GaN, complex formed by Fe on the Ga site and a N monovacancy (Fe_Ga–V_N), charge +2, spin 2, about Cs symmetry, nucleus: Ga with 4 N at 1.94 to 1.96 Å, 3.09 Å from the atom with the most spin, mean of 2 alike; PBEsol on HSE06 geometries; quadrupole coupling eQVzz/h of ⁶⁹Ga 5.59 MHz; net spin on the atom (in its Voronoi cell) 0.012 electrons